Simulation summary

* A15 SiV$_3$: revTPSS computed electronic band gap 0.00 eV; vs measured: band gap = 0 eV (a metal, no gap)
* B20 MnSi, +1% biaxial strain in (001), no Poisson relaxation: PBE computed electronic band gap 0.00 eV; vs measured: unstrained MnSi (P213): band gap = 0 eV (a metal, no gap)